Computed values

Formula; Space group; Functional; Remark; Lowest optically allowed excitonic transition energy [eV]
C8H2Cl4O4; C2/m; G0W0+BSE; doubtful: the result may have an error that comes from the set-up or the analysis; 4.806